bare amorphous HfO2, reaction Hf(CF3COO)* + CF3COOH(g) → Hf(CF3COO)2* + H* (on O) at a top Hf atom (originally bonded to 5 O), 1.19 nm² cell by RPBE//r²SCAN+rVV10 (remark: not checked against measurements; a state may be metastable; one patch of a glass that a learned potential made) => reaction energy of the ligand's uptake -0.37 eV